monoclinic ZrO2 (P21/c), interstitial Fe, in the growth that favours it most, with chemical potentials relative to the elements of 0 eV for Fe / r2SCAN with HSE06 band edges (remark: a lower state may be missing; not checked against measurements) / formation energy with Fermi level in mid gap: 1.45 eV
zincblende GaAs, interstitial Li atom, atoms exchanged with reservoirs of the pure elements / rev-vdW-DF2 with HSE06 band edges (remark: a lower state may be missing; not checked against measurements) / formation energy with Fermi level in mid gap: -0.30 eV / most stable charge with Fermi level in mid gap: 1 e
ZB InAs, interstitial Fe atom, atoms exchanged with reservoirs of the pure elements / r2SCAN+rVV10 with HSE06 band edges (remark: a lower state may be missing; not checked against measurements) / formation energy with Fermi level in mid gap: 1.54 eV / most stable charge with Fermi level in mid gap: 2 e
trigonal YOF, Zr substituting for Y, atoms exchanged with reservoirs of the pure elements / rev-vdW-DF2 with HSE06 band edges (remark: not checked against measurements) / formation energy with Fermi level in mid gap: 0.72 eV / most stable charge with Fermi level in mid gap: 1 e
monoclinic ordered Ga0.125Al0.875N (Cm), Sn substituting for Ga, ordered alloy, elemental reference states for all atomic chemical potentials / rev-vdW-DF2 with HSE06 band edges (remark: not checked against measurements) / formation energy with Fermi level in mid gap: 2.21 eV / most stable charge with Fermi level in mid gap: 1 e
monoclinic Ga2O3, Ca substituting for Ga, at the 4i position with 6 O nearest neighbours, average bond length 2.00 Å, with elemental reservoirs / r2SCAN with HSE06 band edges (remark: not checked against measurements) / formation energy with Fermi level in mid gap: -0.34 eV / most stable charge with Fermi level in mid gap: -1 e
GeSi3 (P-4m2), Cd on Si's site, an ordered alloy, on the 2g site with 2 Si + 2 Ge neighbours at a mean 2.38 Å, with the pure elements as reservoirs / rev-vdW-DF2 with HSE06 band edges (remark: not checked against measurements) / formation energy with Fermi level in mid gap: 2.19 eV / most stable charge with Fermi level in mid gap: -1 e
rutile (TiO2), Be substituting for Ti, atoms exchanged with reservoirs of the pure elements / r2SCAN with HSE06 band edges (remark: not checked against measurements) / formation energy with Fermi level in mid gap: 4.75 eV / most stable charge with Fermi level in mid gap: -2 e
cubic Y2O3 (Ia-3), Ru on Y's site, on the 8a site with 6 O neighbours at a mean 2.28 Å, with the pure elements as reservoirs / HSE06 (remark: a hybrid suits this metal reservoir poorly; not checked against measurements) / formation energy with Fermi level in mid gap: 7.91 eV / most stable charge with Fermi level in mid gap: 1 e / formation energy with Fermi level at valence band top (charge +2): 3.24 eV / formation energy with Fermi level at valence band top (charge +1): 5.08 eV / formation energy with Fermi level at valence band top (charge 0): 7.96 eV / formation energy with Fermi level at valence band top (charge -1): 11.79 eV
monoclinic WO3 (P21/c), Ru substituting for W, atoms exchanged with reservoirs of the pure elements / rev-vdW-DF2 with HSE06 band edges (remark: not checked against measurements) / formation energy with Fermi level in mid gap: 6.50 eV / most stable charge with Fermi level in mid gap: 0.00 e
zincblende GaSb, Ti substituting for Ga, atoms exchanged with reservoirs of the pure elements / r2SCAN+rVV10 with HSE06 band edges (remark: an unsure finite-size correction; not checked against measurements) / formation energy with Fermi level in mid gap: 0.98 eV / most stable charge with Fermi level in mid gap: 0.00 e
3C-SiC (F-43m), In substituting for C, atoms exchanged with reservoirs of the pure elements / HSE06 (remark: not checked against measurements) / formation energy with Fermi level in mid gap: 9.24 eV / most stable charge with Fermi level in mid gap: 2 e / formation energy with Fermi level at valence band top (charge +4): 6.43 eV / formation energy with Fermi level at valence band top (charge +3): 6.54 eV / formation energy with Fermi level at valence band top (charge +2): 7.01 eV / formation energy with Fermi level at valence band top (charge +1): 8.21 eV
cubic Cu2O (Pn-3m), In substituting for Cu, atoms exchanged with reservoirs of the pure elements / rev-vdW-DF2 with HSE06 band edges (remark: not converged with the cell's size; not checked against measurements) / formation energy with Fermi level in mid gap: 0.32 eV / most stable charge with Fermi level in mid gap: 0.00 e
wurtzite CdS, Ge substituting for Cd, atoms exchanged with reservoirs of the pure elements / rev-vdW-DF2 with HSE06 band edges (remark: not checked against measurements) / formation energy with Fermi level in mid gap: 1.17 eV / most stable charge with Fermi level in mid gap: 2 e
monoclinic Al7BN8 (Cm), Mo substituting for Al, ordered alloy, 4b site with 4 N nearest neighbors at an average distance of 1.90 Å, chemical potentials set to those of the pure elements / r2SCAN with HSE06 band edges (remark: not checked against measurements) / formation energy with Fermi level in mid gap: 4.25 eV / most stable charge with Fermi level in mid gap: 1 e
α-Si3N4, Ce substituting for Si, at the 6c position, 4 × N at ⟨d⟩ = 1.74 Å, Δμ = 0 for every species exchanged, relative to its elemental phase / rev-vdW-DF2 with HSE06 band edges (remark: not converged with the cell's size; not checked against measurements) / formation energy with Fermi level in mid gap: 2.85 eV / most stable charge with Fermi level in mid gap: -1 e
hexagonal BN, Pt substituting for B, atoms exchanged with reservoirs of the pure elements / HSE06 (remark: a hybrid suits this metal reservoir poorly; not checked against measurements) / formation energy with Fermi level in mid gap: 9.18 eV / most stable charge with Fermi level in mid gap: 0.00 e / formation energy with Fermi level at valence band top (charge +1): 7.41 eV / formation energy with Fermi level at valence band top (charge 0): 9.18 eV / formation energy with Fermi level at valence band top (charge -1): 12.29 eV / formation energy with Fermi level at valence band top (charge -2): 16.63 eV
ζ-Nb2O5, Zr substituting for Nb, atoms exchanged with reservoirs of the pure elements / rev-vdW-DF2 with HSE06 band edges (remark: not checked against measurements) / formation energy with Fermi level in mid gap: -0.60 eV / most stable charge with Fermi level in mid gap: -1 e
tetragonal PbTiO3 (P4mm), interstitial W, with the pure elements as reservoirs / rev-vdW-DF2 with HSE06 band edges (remark: a lower state may be missing; an unsure finite-size correction; the guest may have taken a host atom's site; not checked against measurements) / formation energy with Fermi level in mid gap: 2.09 eV / most stable charge with Fermi level in mid gap: 6 e
cubic diamond (C), Y substitutional, atoms exchanged with reservoirs of the pure elements / rev-vdW-DF2 with HSE06 band edges (remark: not converged with the cell's size; not checked against measurements) / formation energy with Fermi level in mid gap: 15.91 eV / most stable charge with Fermi level in mid gap: -1 e
zincblende AlAs, interstitial Si atom, atoms exchanged with reservoirs of the pure elements / r2SCAN with HSE06 band edges (remark: a lower state may be missing; not checked against measurements) / formation energy with Fermi level in mid gap: 3.92 eV / most stable charge with Fermi level in mid gap: 2 e
zincblende InP (F-43m), Se substituting for P, atoms exchanged with reservoirs of the pure elements / rev-vdW-DF2 with HSE06 band edges (remark: not checked against measurements) / formation energy with Fermi level in mid gap: -0.55 eV / most stable charge with Fermi level in mid gap: 1 e
monoclinic B4C (Cm), interstitial Al atom, atoms exchanged with reservoirs of the pure elements / r2SCAN with HSE06 band edges (remark: a lower state may be missing; not checked against measurements) / formation energy with Fermi level in mid gap: 5.73 eV / most stable charge with Fermi level in mid gap: 1 e
α-SnO, Au substituting for Sn, atoms exchanged with reservoirs of the pure elements / rev-vdW-DF2 with HSE06 band edges (remark: an unsure finite-size correction; not converged with the cell's size; not checked against measurements) / formation energy with Fermi level in mid gap: 2.57 eV / most stable charge with Fermi level in mid gap: -1 e
2H-MoS2, interstitial H atom, atoms exchanged with reservoirs of the pure elements / rev-vdW-DF2 with HSE06 band edges (remark: not checked against measurements) / formation energy with Fermi level in mid gap: 1.36 eV / most stable charge with Fermi level in mid gap: 1 e
monoclinic As2Se3 (C2/m), H substituting for Se, at the 4i position with 3 As nearest neighbours, average bond length 2.64 Å, with elemental reservoirs / r2SCAN+rVV10 with HSE06 band edges (remark: not checked against measurements) / formation energy with Fermi level in mid gap: 0.86 eV / most stable charge with Fermi level in mid gap: 1 e
t-HfO2, Sn substituting for Hf, atoms exchanged with reservoirs of the pure elements / HSE06 (remark: a hybrid suits this metal reservoir poorly; not checked against measurements) / formation energy with Fermi level in mid gap: 6.27 eV / most stable charge with Fermi level in mid gap: 0.00 e / formation energy with Fermi level at valence band top (charge 0): 6.27 eV / formation energy with Fermi level at valence band top (charge -2): 15.09 eV
Ge4Se3S (P-1), interstitial Cu, an ordered alloy, with the pure elements as reservoirs / HSE06 (remark: a lower state may be missing; not checked against measurements) / formation energy with Fermi level in mid gap: 0.61 eV / most stable charge with Fermi level in mid gap: 1 e / formation energy with Fermi level at valence band top (charge +1): -0.12 eV
HfZrO4 (P21), Ta on Hf's site, an ordered alloy, with the pure elements as reservoirs / r2SCAN with HSE06 band edges (remark: not checked against measurements) / formation energy with Fermi level in mid gap: 1.69 eV / most stable charge with Fermi level in mid gap: 1 e
fluorite CaF2, interstitial As atom, atoms exchanged with reservoirs of the pure elements / r2SCAN with HSE06 band edges (remark: a lower state may be missing; not checked against measurements) / formation energy with Fermi level in mid gap: 5.94 eV / most stable charge with Fermi level in mid gap: 2 e
rhombohedral ZnInGaO4 (R3m), interstitial F atom, atoms exchanged with reservoirs of the pure elements / r2SCAN with HSE06 band edges (remark: a lower state may be missing; not checked against measurements) / formation energy with Fermi level in mid gap: -0.03 eV / most stable charge with Fermi level in mid gap: -1 e
ferroelectric LiNbO3 (R3c), As substituting for Nb, atoms exchanged with reservoirs of the pure elements / r2SCAN with HSE06 band edges (remark: not checked against measurements) / formation energy with Fermi level in mid gap: 6.34 eV / most stable charge with Fermi level in mid gap: 0.00 e